{"compound": "bare TiN(100)", "system": "surface Ti atom (bonded to H and 5 N, and to Si of the adsorbate; 0.1 Å below the adsorbate-free surface's top heavy atom) beside intact adsorbed SiH3, coverage 0.86 per nm²", "method": "r2SCAN on r2SCAN+rVV10 geometries", "atoms-in-molecules (AIM) charge on Ti in the ground state [e]": 1.83, "final-state Bader charge of Ti, including the core-hole charge [e]": 1.46}
{"compound": "near-interface V_O at Si(001)/SiO2, interface model 3", "system": "at a depth of 5.6 Å in amorphous SiO2 from interface 1, 2-fold coordinated by Si", "method": "DFT-HSE06", "remark": "one site in one model; one charge is only metastable; includes a wider rearrangement of the stack; not converged with the cell's size; this method missed its lab check", "E_t − E_v (+2/+1), Si [eV]": 1.21, "(+2/+1) charge transition level below the CBM of Si [eV]": -0.08, "thermodynamic charge-state transition energy (+2/+1) measured from the valence band top of amorphous SiO2 [eV]": 4.98, "energy from the +2/+1 transition level up to the amorphous SiO2 CBM [eV]": 2.49, "E_t − E_v (+2/0), Si [eV]": -0.24, "(+2/0) charge transition level below the CBM of Si [eV]": 1.36}
{"compound": "alpha-Al2O3", "space_group": "R-3c", "system": "Bi on Al's site, charge +2, no free-carrier scattering, 1e20 defects/cm³", "method": "r2SCAN + T-matrix and Boltzmann transport", "remark": "this method missed its lab check on dopants that give free carriers; the defect's scattering is probably a little low", "mean defect scattering rate of 2 THz phonons [ns⁻¹]": 6.6, "mean defect scattering rate of 3 THz phonons [ns⁻¹]": 140, "mean defect scattering rate of 4 THz phonons [ns⁻¹]": 510, "mean defect scattering rate of 6 THz phonons [ns⁻¹]": 120, "mean defect scattering rate of 8 THz phonons [ns⁻¹]": 140, "mean defect scattering rate of 12 THz phonons [ns⁻¹]": 180}
{"compound": "V_Ga close to the interface of Al2O3 on the Ga-terminated (001) face of GaAs", "system": "interface 1, upper (001) surface of GaAs, cation-terminated, adjoining Al2O3: site 0.1 Å within GaAs, bonded to 2 As + 3 O", "method": "DFT-HSE06", "remark": "one site in one model; a metastable level; includes a wider rearrangement of the stack; not converged with the cell's size; this method missed its lab check", "ε_vert(-2→-3) − E_VBM(GaAs) [eV]": 0.82, "Franck-Condon relaxation energy in charge state -3 after the vertical transition from -2 [eV]": 0.26, "ε_vert(-3→-2) − E_VBM(GaAs) [eV]": 0.37, "Franck-Condon relaxation energy in charge state -2 after the vertical transition from -3 [eV]": 0.19, "configuration-coordinate difference ΔQ between the -2 and -3 charge states [amu^½ Å]": 3.3}
{"compound": "amorphous In-Ga-Zn oxide (In:Ga:Zn = 2:2:1)", "system": "O atom (of a hydroxyl; neighbours Ga at 1.87 Å (which has 4 O), Ga at 2.05 Å (5 O); H at 0.997 Å; 1.0 Å from the defect) at interstitial H (charge +1; as a hydroxyl; nearest metals Ga at 2.2 Å, Ga at 2.5 Å, Ga at 2.7 Å, In at 2.8 Å and Ga at 3.3 Å), 1 eV broadening, energy scale calibrated to ZnO's measured peak", "method": "LAK with a full core hole on r2SCAN geometries", "remark": "such values missed their lab check; a learned potential made the glass", "photon energy at which the O K-edge absorption cross section first reaches 0.25 Mb [eV]": 533.92, "spectral centroid E_c of the oxygen K-edge absorption in the range 528 to 548 eV [eV]": 539.58, "position of the 1st of 3 absorption peaks at the O K edge [eV]": 535.6, "energy of the 2nd of 3 peaks in the O K-edge XANES [eV]": 538.8, "energy of the 3rd of 3 absorption maxima at the oxygen K edge [eV]": 541.4}
{"compound": "bilayer of α-In2Se3-type Al2Te3 (fourfold side down) in AbBcA CbBaC stacking", "system": "sites labeled bottom to top, uppercase for anions and lowercase for cations", "method": "r2SCAN+rVV10", "remark": "not checked against measurements; rough, as the gap is nearly or fully closed", "stacking energy relative to AbBcA BaAcB [meV per unit cell]": 1.65, "Δφ (electrostatic potential in vacuum, above minus below) [mV]": -2517.0, "bottom-to-top interlayer electron transfer Δn [×10¹² cm⁻²]": -7.06}
{"compound": "anatase polymorph of TiO2 with 1 Y and 1 Sb incorporated substitutionally at Ti sites for every 16 formula units", "system": "space group C2, fully optimized lattice, most stable atomic arrangement found, axes referred to ideal anatase with a ≤ b", "method": "DFT (LDA)", "remark": "not checked against measurements; the cell is polar, so this may be a frozen ferroelectric's response; includes local shifts around the defects", "P_ion (formal charges) [μC/cm2]": 1.3}
{"compound": "a single Sb adatom at a B step (with a triangular microfacet) of Ag(111)", "method": "transition-state theory on r2SCAN+rVV10", "remark": "this method missed its lab check on barriers", "per-path rate constant for interlayer hopping down the step at 25 °C [s⁻¹]": 6.3, "per-path rate constant for interlayer hopping down the step at 100 °C [s⁻¹]": 1300, "per-path rate constant for interlayer hopping down the step at 250 °C [s⁻¹]": 530000, "per-path rate constant for interlayer hopping down the step at 400 °C [s⁻¹]": 1.5e+07}
{"compound": "AlOs", "space_group": "Pm-3m", "system": "tungsten impurity atoms dissolved, Δμ_i ≤ 0 and vacancy E_f ≥ 0 as the only bounds on the rich limits, no limits from other compounds", "method": "DFT-r2SCAN", "remark": "this method missed its lab check; may not be converged with the cell's size; this route is in doubt", "equilibrium E_a for Os-vacancy-assisted diffusion from the ground-state site, Os-rich [eV]": 5.94, "Q (V_Os mechanism, equilibrium, Al-rich, from the most stable site) [eV]": 3.28}
{"compound": "amorphous In-Ga-O with In:Ga = 1:2", "system": "O atom (bonded to 1 In and 2 Ga; 3.08 Å from the defect) at an O vacancy holding two H (charge 0; as two H on metals; the missing O was bonded to 1 In and 2 Ga; nearest metals Ga at 2.0 Å, Ga at 2.2 Å, In at 2.3 Å, Ga at 2.8 Å and Ga at 3.5 Å)", "method": "DFT-r2SCAN", "remark": "not checked against measurements; a learned potential made the glass; with the core hole its sign may differ", "O 1s binding energy shift in the initial-state approximation, relative to the O mean in the pristine film [eV]": -0.47, "initial-state ΔBE(O 1s) vs. the same atom without the defect [eV]": 0.03}
{"compound": "gaseous Rh(iPr-amd)(C2H4)", "system": "name: (N,N'-diisopropylacetamidinato)(ethylene)rhodium", "method": "binary-encounter-Bethe (BEB) theory on Hartree-Fock orbitals with an ωB97M-V threshold", "remark": "not checked against measurements", "Maxwell-averaged electron ionisation rate coefficient ⟨σv⟩ at T_e = 2 eV [m³/s]": 1.5e-15, "Maxwell-averaged electron ionisation rate coefficient ⟨σv⟩ at T_e = 3 eV [m³/s]": 8.8e-15, "Maxwell-averaged electron ionisation rate coefficient ⟨σv⟩ at T_e = 5 eV [m³/s]": 4.9e-14, "Maxwell-averaged electron ionisation rate coefficient ⟨σv⟩ at T_e = 10 eV [m³/s]": 2.5e-13}
{"compound": "HfO2", "space_group": "Pca21", "system": "Ta on Hf's site next to interstitial H, in its lowest form at each charge", "method": "DFT-HSE06", "remark": "the pair may not be bound; not checked against measurements", "ΔE^f (q = +2, E_F = E_v, hydrostatic, ΔV/V_0 = -1.5%) [meV]": -31, "ΔE^f (q = +2, E_F = E_v, hydrostatic, ΔV/V_0 = +1.5%) [meV]": 12, "ΔE_form (-2% biaxial strain, (001) plane, q = +2, E_F at VBM) [meV]": -18, "ΔE_form (+2% biaxial strain, (001) plane, q = +2, E_F at VBM) [meV]": -32, "strain-induced shift in formation energy for charge state q = +2 with E_F at the valence band maximum, uniaxial stress along [100], ε = -1% [meV]": 45, "strain-induced shift in formation energy for charge state q = +2 with E_F at the valence band maximum, uniaxial stress along [100], ε = +1% [meV]": -50}
{"compound": "Ga1 N1", "system": "Tc on the Ga site, net charge +2, S = 1 spin state, roughly trigonal (C_3v)", "method": "DFT-HSE06", "total gallium spin population [electrons]": 0.15, "total nitrogen spin population [electrons]": 0.40, "total technetium spin population [electrons]": 1.45}
{"compound": "third intermediate in the aqueous cleavage of the Ge-O bond of GeF3-OSi(OH)3 (a cluster model of a silicate of Ge) by HF2⁻", "system": "3 further explicit waters, etchant at 1 mol/L, associative path; at this point: adduct", "method": "ωB97M-V/SMD//B3LYP-D4", "Wiberg bond order between the central Ge and the leaving O": 0.36, "charge of the central Ge in Knizia's intrinsic atomic orbital scheme [e]": 1.85, "IAO partial charge of the leaving oxygen atom [e]": -0.84}
{"compound": "amorphous phase of In-Ga-Zn-O with 1:3:6 cation stoichiometry", "system": "In atom (neighbours O at 2.06, 2.14, 2.16, 2.18 and 2.25 Å; nearest metal Zn at 3.04 Å; 5.19 Å from the defect) at an O vacancy with one H 4.0 Å away (charge 0; as H on metal; the missing O was bonded to 1 Ga and 3 Zn; the metals nearest to the vacant site are Zn at 1.6 Å, Zn at 1.7 Å, Zn at 1.8 Å, Zn at 3.5 Å and Zn at 3.5 Å)", "method": "HSE06 on r2SCAN geometries", "remark": "not checked against measurements; a learned potential made the glass; this method's Ga and In couplings were 30 to 70% too small in two measured radicals; the isotropic part lacks core polarization; this form is never the stable one in HSE06", "a_iso(¹¹⁵In) [MHz]": 36.8, "¹¹⁵In HFCC (smallest-magnitude principal component) [MHz]": 34.8, "principal ¹¹⁵In hyperfine coupling constant of intermediate magnitude [MHz]": 35.2, "largest-magnitude principal value of the ¹¹⁵In hyperfine tensor [MHz]": 40.5}
{"compound": "AlGa3P4", "space_group": "P-43m", "system": "Ti_Ga, atomically ordered alloy", "method": "DFT-r2SCAN", "nearest-neighbour distance d_NN of Ti (neighbour: P), charge +1 [angstrom]": 2.40, "off-centre displacement of the Ti atom at charge +1 [angstrom]": 0.02, "nearest-neighbour distance d_NN of Ti (neighbour: P), charge 0 [angstrom]": 2.43, "off-centre displacement of the Ti atom at charge 0 [angstrom]": 0.02, "nearest-neighbour distance d_NN of Ti (neighbour: P), charge -1 [angstrom]": 2.45, "off-centre displacement of the Ti atom at charge -1 [angstrom]": 0.01}
{"compound": "amorphous In-Ga-Zn oxide (In:Ga:Zn = 5:1:3)", "system": "O atom (bonded to 2 In and 2 Zn; 3.26 Å from the defect) at an O vacancy holding one H (charge -1; as H on metal; the missing O was bonded to 4 In; nearest metals In at 1.8 Å, In at 1.9 Å, In at 2.1 Å, In at 2.8 Å and Ga at 3.7 Å)", "method": "HSE06 on r2SCAN geometries", "remark": "such values missed their lab check; a learned potential made the glass; it may ionize in a larger cell; metals trap two of the electrons, and in HSE06 such forms are almost never as stable as charge +1", "¹⁷O NMR quadrupolar coupling parameter C_Q [MHz]": 2.80}
{"compound": "wurtzite ZnO with Cd on 8.33% of the cation sites", "system": "(0001) film at -2% biaxial strain, one quasi-random Zn44Cd4O48 cell, uniform polarization reversal through the layered hexagonal structure", "method": "r2SCAN+rVV10", "V‡ per cation site [Å3]": 23.64, "(c/a)_TS": 1.679, "theoretical E_g (at the transition state) [eV]": 1.04}
{"compound": "single B atom inserted into amorphous Ta36Si14N50", "system": "single model cell, deepest site, distances to Ta of 2.15, 2.16, 2.17, 2.17, 2.21, 2.22 Å", "method": "DFT-r2SCAN", "remark": "a most stable site has a host atom moved to another place, and a lower one may have been missed; a learned potential made the glass", "AIM charge of B [e]": -1.78, "approximate volume change per added B atom [Å3]": 10.3, "largest shift in a host atom's position (one nitrogen atom) [angstrom]": 2.89}
{"compound": "transition state of the gas-phase abstraction SiH(N(CH3)2)3 + NH2 → SiH(N(CH2)(CH3))(N(CH3)2)2 + NH3", "system": "reaction path with 2S+1 = 2", "method": "ωB97X-D3(BJ)", "imaginary frequency magnitude [cm^-1]": 1059, "Hirshfeld group charge Q of the atoms originating from the first reactant [e]": 0.10, "fragment spin population of reactant 1": 0.40}
{"compound": "reaction CHCHCHCHCCH* + O* → CHCHCCHCCH* + OH* on the Ir(100) surface", "method": "optB88-vdW//rev-vdW-DF2", "remark": "the same calculation in rev-vdW-DF2 missed its lab check", "activation energy relative to the separately adsorbed reactants [eV]": 1.38}
{"compound": "YF3 (bulk)", "space_group": "Pnma", "system": "etch reaction YF3(s) + 2 HCOOH(g) → YF(HCOO)2(g) + 2 HF(g)", "method": "r2SCAN+rVV10", "overall reaction energy per removed atom [eV]": 4.21}
{"compound": "N on O's site near the interface of amorphous Al2O3 on β-Ga2O3(-201)", "system": "distance into β-Ga2O3 from interface 1: 3.3 Å", "method": "DFT-r2SCAN", "remark": "one site in one model; shallow levels aren't counted; a charge that is stable in HSE06 wasn't tried in r2SCAN", "preferred charge state for Fermi level at VBM (β-Ga2O3) [e]": 2, "stable charge state at E_F = CBM of β-Ga2O3 [e]": -1}
{"compound": "Ge_db + H (site back-bonded to three Ge) near the interface of a GeO2 film on a Ge(110) substrate", "system": "d_int = 0.9 Å (in Ge, from interface #1)", "method": "DFT-HSE06", "remark": "one site in one model; a lower structure may be missing; not checked against measurements", "energy gained on binding H from an interstitial site 5.9 Å deep in the Ge (positive if bound), with E_F at the Ge valence-band maximum [eV]": 2.08, "binding energy relative to interstitial H at a depth of 5.9 Å in the Ge (positive if bound) with the Fermi level at Ge midgap [eV]": 2.18, "binding energy relative to interstitial H at a depth of 5.9 Å in the Ge (positive if bound) with the Fermi level at the Ge conduction band minimum [eV]": 1.56}
{"compound": "wurtzite AlN", "space_group": "P63mc", "system": "Cr on Al's site, charge +2, spin 1/2, about Cs symmetry, nucleus: N with 1 Cr at 1.79 Å and 3 Al at 1.97 to 2.03 Å, 1.79 Å from the atom with the most spin", "method": "DFT-HSE06", "p-orbital spin population in the atom's PAW sphere [electrons]": -0.033}
{"compound": "amorphous In-Ga-O with In:Ga = 1:1", "system": "O atom (neighbours Ga at 1.84 Å (which has 4 O), In at 2.11 Å (3 O), In at 2.13 Å (5 O); 1.97 Å from the defect) at an O vacancy with one H 3.4 Å away (charge -1; as H on metal; the missing O was bonded to 3 In and 1 Ga; the metals nearest to the vacant site are In at 1.5 Å, In at 2.0 Å, Ga at 2.2 Å, In at 3.3 Å and Ga at 3.6 Å)", "method": "HSE06 on r2SCAN geometries", "remark": "such values missed their lab check; a learned potential made the glass; metals trap two of the electrons, and in HSE06 such forms are almost never as stable as charge +1", "¹⁷O NMR quadrupolar coupling parameter C_Q [MHz]": 5.07, "electric-field-gradient (EFG) asymmetry η": 0.21}
{"compound": "diamond (C)", "system": "V_C–Ge_C, charge +1, spin 1/2, about C2h symmetry, nucleus: C with 4 C at 1.54 to 1.56 Å, 2.46 Å from the atom with the most spin, mean of 2 alike", "method": "r2SCAN on HSE06 geometries", "Voronoi spin population of the atom [electrons]": 0.017}
{"compound": "vapor-phase conversion of MoO2(CH3)Cl and Al(CH3)3 into MoO2(CH3)2 and Al(CH3)2Cl by exchange of ligands", "method": "transition-state theory with Eckart tunneling on r2SCAN-D4//ωB97X-D3(BJ)", "remark": "not checked against measurements; part of the path wasn't followed, so the barrier may be higher; overstated, as the saddle lies below the reactants", "decadic logarithm of the reaction rate constant in cm³ per molecule per second at 100 °C in the high-pressure limit": -10.4, "decadic logarithm of the reaction rate constant in cm³ per molecule per second at 200 °C in the high-pressure limit": -11.4, "decadic logarithm of the reaction rate constant in cm³ per molecule per second at 300 °C in the high-pressure limit": -12.0, "decadic logarithm of the reaction rate constant in cm³ per molecule per second at 400 °C in the high-pressure limit": -12.4}
{"compound": "amorphous In-Ga-Zn oxide (In:Ga:Zn = 1:1:2)", "system": "O atom (bonded to 4 In; 3.26 Å from the defect) at interstitial H (charge +1; as a hydroxyl; nearest metals In at 2.7 Å, In at 2.8 Å, Zn at 2.9 Å, Zn at 2.9 Å and Ga at 3.1 Å)", "method": "DFT-r2SCAN", "remark": "such values missed their lab check; a learned potential made the glass", "¹⁷O NMR quadrupolar coupling parameter C_Q [MHz]": -3.59, "electric-field-gradient (EFG) asymmetry η": 0.16}
{"compound": "hydroxylated hexagonal La2O3(0001), with 10.0 OH per nm²", "system": "Cl atom (in AlCl2; bonded to Al; accepting an H bond from O; one of 2 alike) of the adsorbed product of the step O-H* + AlCl3 → O-AlCl2* + HCl, coverage 0.83 per nm²", "method": "HSE06 ΔSCF on r2SCAN+rVV10 geometries", "remark": "not checked against measurements; one of several forms of this termination; the surface is metastable, as it has a lower form; the product may have lower forms; a little less sure, as it converged slowly", "Cl 2p3/2 binding energy shift relative to Cl bonded to Al in gas-phase AlCl3 [eV]": -3.42}
{"compound": "c-[CCHCH(O)CHCH]* + O* → c-[CCCHCH(O)CH]* + OH* on Rh(100)", "method": "RPBE//rev-vdW-DF2", "remark": "not checked against measurements", "ΔE of reaction with adsorbates at infinite separation [eV]": 0.00}
{"compound": "gaseous BBr2", "system": "name: boron dibromide", "method": "binary-encounter-Bethe (BEB) theory on G0W0 levels//ωB97X-D3(BJ)", "remark": "this method missed its lab check", "peak electron-impact TICS [Å²]": 10.3}